Simulation summary

## bare rutile TiO2(110), ordered monolayer of the thiol C18H38S (R-SH → RS* + H*, R = octadecyl, H* on a surface anion)
BEEF-vdW on rev-vdW-DF2 geometries results
remark: not checked against measurements; sensitive to the slab's thickness; a small difference, which magnifies errors; at one density or more, not every molecule is bonded to the surface; at one density or more, protons moved, so the layer isn't quite the equation's product
reaction energy per added molecule (on going from 3.49 to 5.23 per nm², negative if favourable): -1.4 eV

## clean Cu(111), inhibitor layer of aniline (bound by aniline → C6H6N* + ½ H2), 1.48 nm² surface unit cell
RPBE//r2SCAN+rVV10 results
remark: r2SCAN+rVV10 missed its lab check on layers' densities and losses; the full layer is unfavourable at 200 °C and 100 Pa
reaction energy per added molecule (from 4.7 to 5.4 per nm²): 3.17 eV
reaction energy per added molecule (from 5.4 to 6.1 per nm²): 7.93 eV